DFT results

amorphous HfO2 with 6.7 OH per nm², tetrakis(dimethylamido)hafnium adsorbed on a full inhibitor layer of CF3C2H4SH (bound by CF3C2H4SH + OH* → C3H4SF3* + H2O; 3.3 per nm²), 1.19 nm² cell, gas at 10 Pa by transition-state theory on r2SCAN+rVV10 (remark: not checked against measurements; one patch of a glass that a learned potential made; with estimated vibrations) -> log10 of the equilibrium fractional coverage by the intact molecule, ignoring reactions (250 °C) -8.4
bare TiN(100) surface, tricarbonyl(1,3-cyclohexadiene)ruthenium adsorbed on a full inhibitor layer of ethanol (bound by EtOH → C2H5O* + ½ H2; 6.7 per nm²), 1.78 nm² slab cell, gas phase at 10 Pa by transition-state theory on rev-vdW-DF2//r2SCAN+rVV10 (remark: not checked against measurements; its electronic state is in doubt; with estimated vibrations) -> log10 of the equilibrium fractional coverage by the intact molecule, ignoring reactions (250 °C) -11.2
methylated a-SiO2 (SiOCH model) with 2.8 Si-CH3 and 1.4 OH per nm², Si(NCO)4 adsorbed, 1.45 nm² slab cell, gas phase at 10 Pa by transition-state theory on HSE06-D3(BJ)//r2SCAN+rVV10 (remark: not checked against measurements; one patch of a glass that a learned potential made; the slab may have a lower form) -> log10 of the equilibrium fractional coverage by the intact molecule, ignoring reactions (250 °C) -7.2
bare tungsten(110), isopropoxodimethylaluminium adsorbed on a full inhibitor layer of butanethiol (bound by BuSH → C4H9S* + ½ H2; 6.1 per nm²), less one molecule per cell,, 1.48 nm² slab cell, gas phase at 10 Pa by transition-state theory on optB88-vdW//r2SCAN+rVV10 (remark: not checked against measurements; the reference layer relaxed to a lower form; with estimated vibrations) -> log10 of the equilibrium fractional coverage by the intact molecule, ignoring reactions (250 °C) -7.1